First-principles data

- surface reaction MoCl4* + H* → MoCl3* + HCl* on the Si-terminated (112) surface of tetragonal MoSi2: r2SCAN+rVV10//rev-vdW-DF2 (remark: this method puts whole depositions too far uphill) ΔE_rxn (species adsorbed separately) -0.23 eV